CaMgIn4S8 [R3m, No. 160], at 300 K by DFT-r2SCAN → lattice thermal conductivity within one 100 nm grain (a) 1.3 W/(m K), lattice thermal conductivity within one 100 nm grain (b) 1.3 W/(m K), lattice thermal conductivity within one 100 nm grain (c) 1.2 W/(m K)
LiV2O5 [Pmn2_1, No. 31] by r²SCAN+U and HSE06 → electronic permittivity 4.11, ionic permittivity 7.63, refractive index 2.03, birefringence 0.356, reflectance below the gap 0.115, electronic polarisability 11.5 Å³ per formula unit
wurtzite cadmium monoxide, electrons by HSE06+SOC → Seebeck coefficient at 300 K (doping 1e+18 per cm³) -266 μV/K, Seebeck coefficient at 300 K (doping 1e+19 per cm³) -103 μV/K, Seebeck coefficient at 300 K (doping 1e+20 per cm³) -28 μV/K
TiS3 (titanium trisulphide) [Cmcm, No. 63] by r²SCAN+SOC (remark: The undoped crystal's own electrons and holes change the coefficient by 10 μV/K or more up to 10¹⁹ per cm³ at 600 K and up to 10¹⁹ at 900 K, and the second set's often at heavier doping and lower temperature too. Those values hang on the gap, and on giving electrons and holes the same relaxation time. r2SCAN usually makes a gap too narrow. HSE06 gives these bands a gap of 1.00 eV) → undoped conductivity over relaxation time (a, 300 K) 0.00074 ×10¹⁸ per Ω m s, undoped conductivity over relaxation time (a, 600 K) 0.11 ×10¹⁸ per Ω m s, undoped conductivity over relaxation time (a, 900 K) 0.63 ×10¹⁸ per Ω m s, undoped conductivity over relaxation time (b, 300 K) 0.00019 ×10¹⁸ per Ω m s, undoped conductivity over relaxation time (b, 600 K) 0.023 ×10¹⁸ per Ω m s, undoped conductivity over relaxation time (b, 900 K) 0.13 ×10¹⁸ per Ω m s
MnNb3S6 [P6_322, No. 182] by DFT-r2SCAN → percent change of axes for 1 percent of volume (a) 0.21, percent change of axes for 1 percent of volume (c) 0.59
BeZnSi2As4 [I-4, No. 82] by DFT-r2SCAN (remark: signs depend on the cell's orientation) → second-harmonic coefficient (d14) -50.9 pm/V, second-harmonic coefficient (d31) -4.43 pm/V
Gd2Si2O7 [C2/m], at 600 K by DFT-r2SCAN → median free path (heat carriers) 10 nm, median speed (heat carriers) 3.0 km/s, median lifetime (heat carriers) 3.3 ps
AgCd2GaS4 [I-42m, No. 121] by DFT-r2SCAN → electronic permittivity 5.80, ionic permittivity 3.34, refractive index 2.41, birefringence 0.034, reflectance below the gap 0.171, electronic polarisability 27.5 Å³ per formula unit
CsAuO [I4/mmm, No. 139] by r²SCAN+rVV10 → rms displacement along one axis at 298 K (Cs) 0.140 Å, rms displacement along one axis at 298 K (Au) 0.125 Å, rms displacement along one axis at 298 K (O) 0.138 Å
Zr3O3N2 [Cmcm, No. 63], holes by r²SCAN+SOC → Seebeck coefficient at 600 K (doping 1e+18 per cm³) 775 μV/K, Seebeck coefficient at 600 K (doping 1e+19 per cm³) 577 μV/K, Seebeck coefficient at 600 K (doping 1e+20 per cm³) 381 μV/K, Seebeck coefficient at 600 K (doping 1e+21 per cm³) 198 μV/K
Ca2ZnSi2O7 [P-42_1m, No. 113] by DFT-r2SCAN (remark: signs depend on the cell's orientation) → piezoelectric stress coefficient (e14) 0.15 C/m², piezoelectric stress coefficient (e36) -0.11 C/m²
Ti6Si2B [P-62m, No. 189] by DFT-r2SCAN → rms displacement at 298 K (Ti, c) 0.063 Å, rms displacement at 298 K (Ti, perpendicular to c) 0.060 Å, rms displacement at 298 K (Si, c) 0.073 Å, rms displacement at 298 K (Si, perpendicular to c) 0.062 Å, rms displacement at 298 K (B, c) 0.064 Å, rms displacement at 298 K (B, perpendicular to c) 0.081 Å